| Formula | System | Functional | Remark | Core-level In 3d binding-energy shift (relative to its element's mean in the defect-free film) [eV] |
|---|---|---|---|---|
| amorphous InGaZnO4 of low density (5.24 g/cm³) | In atom (neighbours O at 2.06, 2.07, 2.09 and 2.36 Å; H at 1.78 Å; nearest metal Zn at 2.97 Å; 1.78 Å from the defect) at an O vacancy holding two H (charge 0; as two H on metals; the missing O was bonded to 2 In and 2 Zn; nearest metals In at 1.9 Å, In at 2.2 Å, Zn at 2.3 Å, Zn at 2.3 Å and Ga at 3.4 Å) | HSE06 ΔSCF on r²SCAN geometries | not checked against measurements; a learned potential made the glass | -0.04 |